Simulation summary

LAK gives Zr4CSb2P (P-3m1) a N(E) within ~0.2 eV of E_F of 0.520 states/eV per atom.

r2SCAN+D3(BJ) gives ordered Ge0.5Sn0.5S1.5Te0.5 (P3m1) (biaxially strained by -1.5% in the (0001) plane, cell otherwise fixed) a N(E) within ~0.2 eV of E_F of 0.303 states/eV per atom, a strain energy of 5.024 meV atom⁻¹ and an average of the two in-plane principal stresses (tension taken as positive) of -2.421 GPa.

PBEsol gives ordered Ti0.5Zr0.5 (P21/m) (using the TiTa cell parameters) (remark: doubtful: a control may not isolate what it is meant to, or may not be quite as described) a N(E) within ~0.2 eV of E_F of 1.236 states/eV per atom, a ħω_p (directional average) of 4.447 eV and a (ρλ)_avg over directions of 9.061 10⁻¹⁶ Ω m².

r2SCAN predicts that YLaAl2Si2 (P-3m1) (using the CaLaAl2Si2 cell parameters) has a N(E) within ~0.2 eV of E_F of 0.276 states/eV per atom, a ħω_p (directional average) of 3.006 eV, a Drude plasma frequency for light polarized along c of 2.553 eV, a (ρλ)_avg over directions of 31.12 10⁻¹⁶ Ω m², a ρλ figure of merit for basal-plane transport of 28.09 10⁻¹⁶ Ω m² and a ρ_0 × λ (∥ c) of 39.67 10⁻¹⁶ Ω m².

v2-sregTM predicts that Ti2RhPtGa2 (P-6m2) (+2.4% biaxial strain in the (0001) plane, other dimensions held) has a N(E) within ~0.2 eV of E_F of 0.592 states/eV per atom.

HSEsol+SOC predicts that Zn3In (I4/mmm) (on the lattice of Pd3In) has a N(E) within ~0.2 eV of E_F of 0.245 states/eV per atom.

r2SCAN+SOC gives BaPt4Cd (F-43m) a N(E) within ~0.2 eV of E_F of 0.742 states/eV per atom.

LDA gives TiRu3C (Pm-3m) a N(E) within ~0.2 eV of E_F of 0.279 states/eV per atom.

rVV10 gives RuTe5 (Cmmm) (P = 1.5 GPa) a N(E) within ~0.2 eV of E_F of 0.695 states/eV per atom.

mBEEF predicts that Zr3SeTe5 (P3m1) (biaxially strained by +1.6% in the (0001) plane, cell otherwise fixed) has a N(E) within ~0.2 eV of E_F of 0.162 states/eV per atom.

r2SCAN gives WV4C5 (P-6m2) (using the WMo4C5 cell parameters) a N(E) within ~0.2 eV of E_F of 0.330 states/eV per atom, a spin polarisation in the vicinity of the Fermi level of -2.13 % and a largest atomic spin magnetic moment of 0.786 Bohr magnetons.

r2SCAN predicts that ordered Ge1.5Si1.5C (R3m) has a N(E) within ~0.2 eV of E_F of 0.119 states/eV per atom.